First-principles data

When a (10-11) slab of Sc6IrO12 [R-3] (terminated by 2 O, with Sc beneath) is calculated with DFT (r2SCAN), the direction-averaged surface stress (tensile positive) is -1.8 N/m.
We ran DFT (r2SCAN) on a (1 1 0) slab of β1-Cu3Al [Fm-3m] (Cu3Al-terminated, with Cu3Al beneath) and found that its direction-averaged surface stress (tensile positive) is 2.2 N/m.
We ran DFT (r2SCAN) on the (001) surface of Y2Al3Si2 [C2/m] (ending in Si over Y) and found that its direction-averaged surface stress (tensile positive) is 2.3 N/m.
When the (0001) surface of EuAuSb [P63/mmc] (ending in half a plane of Eu over AuSb) is calculated with r2SCAN+rVV10, the direction-averaged surface stress (tensile positive) is -0.2 N/m.